Computed values

rev-vdW-DF2 predicts that SnGeS$_2$Se$_2$ in P2$_1$/m has a theoretical E$_g$^dir of 0.413 eV. PBEsol predicts that the (101) surface of Mg5Pt3 in I4/mcm (4.7 Å film) has a surface energy γ of 1.17 J/m².